Within r²SCAN, a (100) slab of Sr2MnO3F [P4/nmm, #129] (film 3.8 angstroms in thickness) (remark: not the ground state) is found to have a largest local spin magnetic moment μ_spin of 3.290 Bohr magnetons. Br substituting for Te in Hf6NiTe2 [P31m] (1 in 6) was studied in TM, where its N(E) within ~0.4 eV of E_F equals 0.688 states/eV per atom. A substitutional hafnium impurity at the titanium site in tetragonal BaTiO3 (dopant: Hf, 25%) was studied in DFT-LDA, where its computed width of the largest electronic gap close to E_F equals 2.061 eV and its computed occupied-unoccupied gap equals 2.061 eV. Experimentally, BaTiO3 (P4mm) has a band gap of 3.2 eV (undoped). A neutral lanthanum-site vacancy in LaCuOTe [P4/nmm, #129] (32-atom host supercell, chemical potentials taken from the elemental phases) was studied in GGA-PBEsol, where its ΔE_f equals 6.9 eV.